[r2SCAN+rVV10] bare Ru(0001), reaction Ru(cymene)(chd) → C16H21Ru* + H* (by C-H scission; Ru(cymene)(chd) = (1,3-cyclohexadiene)(p-cymene)ruthenium) at a full inhibitor layer of aniline (bound by aniline → C6H6N* + ½ H2; 1.9 per nm²), 1.57 nm² cell: Bader net atomic charge of the reacting Ru at the saddle point = 0.13 e, Bader net atomic charge of the reacting C at the saddle point = -0.26 e, Bader net atomic charge of the reacting H at the saddle point = -0.08 e